DFT results

Crystal & Space group & Case & Theory & Average nearest-neighbor outward relaxation at the defect site [Å] & Maximum atomic displacement in the host lattice [Å] \\
\hline
Sc2YGaN4 & Pmmm & neutral Ga vacancy, 32-atom cell & PBEsol & 0.134 & 0.191 \\
CrN (chromium(III) nitride) & I4/mmm & neutral Vac$_{N}$ center, simulation box of 32 atoms & PBEsol & -0.018 & 0.032 \\
Mg3Zn2O5 & C2/m & neutral O vacancy (next to 5 Mg and 1 Zn), 30-atom cell & LDA & -0.022 & 0.472 \\
BaSrSi$_4$ & P2/m & neutral Vac$_{Ba}$ center, simulation box of 24 atoms & PBEsol & -0.054 & 0.079 \\
InCu7O4 & P2/m & neutral Cu vacancy (site 2 of 4), 24-atom cell & PBEsol & 0.031 & 0.236 \\
MgZnTe$_2$ & P3m1 & neutral Vac$_{Mg}$ center, simulation box of 36 atoms & PBEsol & -0.301 & 0.343 \\
ScCdInO$_4$ & R3m & neutral Sc$_{Cd}$ center, simulation box of 49 atoms & r2SCAN & -0.169 & 0.239 \\
B3 zinc monoxide & - & neutral Vac$_{Zn}$ center, simulation box of 32 atoms & PBE & 0.208 & 0.208 \\